CsCrAs in P4/nmm by r2SCAN+rVV10 -> computed band gap 0.00 eV
cubic CuV2O4 in Fd-3m by DFT-PBE -> computed band gap 0.00 eV
tetragonal Cs2CuHgCl6 in P42/mnm by r2SCAN+rVV10 -> computed band gap 0.90 eV
orthorhombic BaGa2Te4 in Cccm by DFT-HSE06 -> computed band gap 1.21 eV
monoclinic TlMoF4 in C2 by DFT-r2SCAN -> computed band gap 2.48 eV
Ni5ZnP in P4/mmm by DFT-r2SCAN -> computed band gap 0.00 eV
monoclinic Al3BO6 in P21 by DD-r2SCANH -> computed band gap 9.88 eV
tetragonal CuGaCl4 in P-42c by DFT-HSE06 -> computed band gap 3.81 eV